Simulation summary

When the wet-etch step in which OH⁻(aq) cleaves the Si-Si bond of SiH3-SiH3 (cluster model of Si) (4 additional explicit H₂O, etchant at 1 mol L⁻¹, associative reaction path) is calculated with ωB97M-V/SMD//B3LYP-D4 (remark: this method missed its lab check), the electronic energy of the reactant complex relative to the separated reactants is -18.5 kJ/mol, the electronic energy of the first transition state relative to the separated reactants (Si-O forms) is -11.3 kJ/mol, the electronic energy of the first intermediate relative to the separated reactants (adduct) is -25.2 kJ/mol, the electronic energy of the second transition state relative to the separated reactants (Si-Si breaks) is -19.1 kJ/mol, the electronic energy of the second intermediate relative to the separated reactants (with the bond broken and a new group on the center) is -25.9 kJ/mol and the electronic energy of the third transition state relative to the separated reactants (H transfer) is -16.3 kJ/mol.
When the aqueous cleavage of the Si-N bond of SiCl(OH)2-NHSiH3 (a cluster model of nitride with leftover Cl) by F⁻ with NH4⁺ (associative reaction path, 1 M etchant as a preformed complex, 3 added explicit waters) is calculated with ωB97M-V/SMD//B3LYP-D4 (remark: this method missed its lab check), the electronic energy of the reactant complex relative to the separated reactants is -56.2 kJ/mol, the electronic energy of the first transition state relative to the separated reactants (Si-F forms) is -42.4 kJ/mol, the electronic energy of the first intermediate relative to the separated reactants (adduct) is -82.3 kJ/mol, the electronic energy of the second transition state relative to the separated reactants (H transfer) is -15.8 kJ/mol, the electronic energy of the second intermediate relative to the separated reactants (adduct) is -57.6 kJ/mol and the electronic energy of the third transition state relative to the separated reactants (H transfer) is -41.8 kJ/mol.
When the oxidation of the Si–Si bond in the silicon cluster model SiH(OH)2-SiH3 by ClO⁻ in aqueous solution (3 additional explicit water molecules, 1 M etchant, stepwise oxidation) is calculated with ωB97M-V/SMD//B3LYP-D4 (remark: this method missed its lab check), the electronic energy of the reactant complex relative to the separated reactants is -59.0 kJ/mol, the electronic energy of the first transition state relative to the separated reactants (Si-O forms) is -35.6 kJ/mol, the electronic energy of the intermediate relative to the separated reactants (adduct) is -49.4 kJ/mol, the electronic energy of the second transition state relative to the separated reactants (Si-O forms, Si-Si breaks and O-Cl breaks) is -30.6 kJ/mol and the electronic energy of the product complex relative to the separated reactants is -604.3 kJ/mol.
We ran ωB97M-V/SMD//B3LYP-D4 on the oxidation of the Ge–Sn bond in the GeSn cluster model GeH2(OH)-SnH3 by H2O2 in aqueous solution (3 additional explicit water molecules, 1 M etchant, stepwise oxidation) (remark: this method missed its lab check) and found that its electronic energy of the reactant complex relative to the separated reactants is -35.6 kJ/mol, its electronic energy of the first transition state relative to the separated reactants (Ge-O forms and 2 H transfers) is 42.9 kJ/mol, its electronic energy of the intermediate relative to the separated reactants (adduct) is 40.9 kJ/mol, its electronic energy of the second transition state relative to the separated reactants (Sn-O forms, Ge-Sn breaks and O-O breaks) is 88.7 kJ/mol and its electronic energy of the product complex relative to the separated reactants is -406.1 kJ/mol.
We ran ωB97M-V/SMD//B3LYP-D4 on Si-O bond rupture in Si(OH)3-OH induced by OH⁻ in aqueous solution (4 additional explicit H₂O, etchant at 1 mol L⁻¹, associative reaction path) (remark: this method missed its lab check) and found that its electronic energy of the reactant complex relative to the separated reactants is -87.7 kJ/mol, its electronic energy of the first transition state relative to the separated reactants (Si-O forms) is -33.3 kJ/mol, its electronic energy of the intermediate relative to the separated reactants (adduct) is -75.8 kJ/mol, its electronic energy of the second transition state relative to the separated reactants (Si-O breaks) is -32.9 kJ/mol and its electronic energy of the product complex relative to the separated reactants is -87.4 kJ/mol.
When H3PO4-induced Si–C bond scission in Si(OSiH3)2(OH)–CH3 (low-k OSG cluster model) in water (reactants plus 3 explicit H2O, etchant conc. 1 M, direct non-adduct route) is calculated with ωB97M-V/SMD//B3LYP-D4 (remark: this method missed its lab check), the electronic energy of the reactant complex relative to the separated reactants is -41.4 kJ/mol, the electronic energy of the transition state relative to the separated reactants (Si-O forms, Si-C breaks and 3 H transfers) is 116.6 kJ/mol and the electronic energy of the product complex relative to the separated reactants is -129.5 kJ/mol.
We ran ωB97M-V/SMD//B3LYP-D4 on Ge–N bond cleavage in GeF3-NH2 (a cluster model of an oxidized germanium nitride surface) by HCl in aqueous solution (associative reaction path, 1 M etchant as a preformed complex, 3 added explicit waters) (remark: this method missed its lab check) and found that its electronic energy of the reactant complex relative to the separated reactants is -28.3 kJ/mol, its electronic energy of the first intermediate relative to the separated reactants (adduct) is -81.3 kJ/mol, its electronic energy of the second transition state relative to the separated reactants (H transfer) is -80.9 kJ/mol, its electronic energy of the second intermediate relative to the separated reactants (adduct) is -104.5 kJ/mol, its electronic energy of the third transition state relative to the separated reactants (Ge-O forms) is -100.7 kJ/mol and its electronic energy of the third intermediate relative to the separated reactants (adduct) is -157.1 kJ/mol.
We ran ωB97M-V/SMD//B3LYP-D4 on H3PO4 attack on a Sn(OH)3-OSn(OH)3 cluster representing SnO2 with Sn–O bond rupture in aqueous medium (6 extra explicit H2O, [etchant] = 1 M, incoming ligand coordinates to the metal first) (remark: this method missed its lab check; includes the metal's uptake of water; the metal may hold too few waters; forms with a further bridge, which can be much lower, were left out) and found that its electronic energy of the reactant complex relative to the separated reactants is -225.4 kJ/mol, its electronic energy of the first transition state relative to the separated reactants (Sn-O forms) is -173.7 kJ/mol, its electronic energy of the intermediate relative to the separated reactants (with the bond whole and a new group other than water on the metal) is -237.1 kJ/mol, its electronic energy of the second transition state relative to the separated reactants (Sn-O forms and Sn-O breaks) is -160.8 kJ/mol and its electronic energy of the product complex relative to the separated reactants is -196.8 kJ/mol.
We ran ωB97M-V/SMD//B3LYP-D4 on the aqueous hydrolysis by water of the Ti-O bond in the titanium silicate cluster model TiF3-OSi(OH)3 (neat H₂O, hydrolytic route, 3 added explicit H₂O) (remark: this method missed its lab check; includes the metal's uptake of water; the metal may hold too few waters; forms with a further bridge, which can be much lower, were left out) and found that its electronic energy of the reactant complex relative to the separated reactants is -114.1 kJ/mol and its electronic energy of the product complex relative to the separated reactants is -88.5 kJ/mol.
We ran ωB97M-V/SMD//B3LYP-D4 on the aqueous cleavage of the In-O bond of InF2(H2O)-OIn(OH)2(H2O) (a cluster model of In2O3) by H3PO4 (3 further explicit waters, etchant at 1 mol/L, a path on which the metal first binds the new group) (remark: this method missed its lab check; includes the metal's uptake of water; the metal may hold too few waters; forms with a further bridge, which can be much lower, were left out) and found that its electronic energy of the reactant complex relative to the separated reactants is -199.3 kJ/mol, its electronic energy of the first transition state relative to the separated reactants (In-O forms) is -176.1 kJ/mol, its electronic energy of the intermediate relative to the separated reactants (with the bond whole and a new group other than water on the metal) is -215.1 kJ/mol, its electronic energy of the second transition state relative to the separated reactants (In-O breaks and H transfer) is -179.3 kJ/mol and its electronic energy of the product complex relative to the separated reactants is -192.3 kJ/mol.
We ran ωB97M-V/SMD//B3LYP-D4 on the aqueous cleavage of the Si-Si bond of SiF2-Si on an edge of a ten-atom cage cut from silicon and capped with H, as on a (100) face (a cluster model of silicon) by water (helped by H3PO4) (3 further explicit waters, etchant at 1 mol/L, associative path) (remark: this method missed its lab check) and found that its electronic energy of the reactant complex relative to the separated reactants is -38.7 kJ/mol, its electronic energy of the first transition state relative to the separated reactants (Si-O forms and 2 H transfers) is 8.3 kJ/mol, its electronic energy of the intermediate relative to the separated reactants (adduct) is -29.1 kJ/mol, its electronic energy of the second transition state relative to the separated reactants (Si-Si breaks and 2 H transfers) is 15.8 kJ/mol and its electronic energy of the product complex relative to the separated reactants is -125.8 kJ/mol.
We ran ωB97M-V/SMD//B3LYP-D4 on aqueous Si-O hydrolysis of low-k OSG (cluster model Si(CH3)F2-OSiH3) (3 additional explicit water molecules, pure water, associative mechanism) (remark: this method missed its lab check) and found that its electronic energy of the reactant complex relative to the separated reactants is -21.3 kJ/mol, its electronic energy of the first transition state relative to the separated reactants (Si-O forms) is -7.6 kJ/mol, its electronic energy of the intermediate relative to the separated reactants (adduct) is -12.1 kJ/mol, its electronic energy of the second transition state relative to the separated reactants (Si-O breaks and 3 H transfers) is 28.3 kJ/mol and its electronic energy of the product complex relative to the separated reactants is -16.9 kJ/mol.